{"compound": "Ba-Mg-Pd-Zn compound BaMgPd2Zn2", "space_group": "P-3m1", "system": "biaxially strained by -0.5% in the (11-20) plane", "method": "GGA-PBEsol", "density of states N(E) averaged over approximately EF ± 0.2 eV [states/eV per atom]": 0.420, "strain energy per atom [meV/atom]": 0.255, "mean biaxial stress (tension positive) [GPa]": -0.451}
{"compound": "CaSrNI", "space_group": "P-3m1", "method": "AM05", "lowest optical phonon frequency at Γ (imaginary shown as negative) [cm⁻¹]": 48.03}